[HSE06] Sc2AlMoO6 in R3: calculated band gap = 3.1 eV
[r²SCAN] TiPtZnAl in F-43m: calculated band gap = 0.0 eV
[r²SCAN+rVV10] Y6PtTe3Se2 in C2/m: shear modulus of elasticity = 37.9 GPa, Young's modulus = 95.9 GPa, ν = 0.26, crystallographic density D_x = 6.57 g/cc, bulk modulus −V(∂P/∂V) = 67.8 GPa, Ranganathan–Ostoja-Starzewski anisotropy index = 1.1
[r²SCAN] SrAg2BS4 in I-42m: unscreened Drude plasma energy = 2.32 eV, lowest principal unscreened plasma frequency = 2.18 eV, lowest bulk plasmon energy = 17.29 eV, solar-weighted absorptance of an optically thick sample = 75 %, visible light transmittance of a 10 nm film = 86 %, width of the photon-energy range with hyperbolic dispersion = 0.00 eV